Mo(211) surface carrying 8.3 adsorbed bromine atoms per nm², with no termination before adsorption, in-plane supercell area: 0.97 nm2 by r2SCAN+rVV10 (remark: from a provisional projection; r2SCAN+rVV10's magnetism here may be an artefact) => bond-averaged Br-Mo ICOHP for added Br atoms with Mo coordination number 3 -1.83 eV, mean Br-Mo bond order (ICOBI) for added Br bonded to 3 Mo 0.29